With r2SCAN+rVV10, we obtain for monoclinic RuWO<sub>4</sub>N (C2/c) a volume of 11.0 Å³ per atom.
With r2SCAN+DMFT at 600 K with a fixed double counting, we obtain for tetragonal MnCoAl<sub>2</sub> (I4/mmm) (double counting: fixed, kelvin: 600) a magnetic ions' share of the states at the poorer edge of the gap by DMFT, taken as 0 if there is no gap or a wide band sets it of 0.00 %.
With HSE06, we obtain for Ca3Hf2O7 (Cmc21) a theoretical band gap of 6.16 eV.
With r2SCAN, we obtain for tetragonal Nb<sub>2</sub>V<sub>5</sub>MnSiB<sub>4</sub> (P4/mcc) a net magnetic moment of 0.00 μB per atom.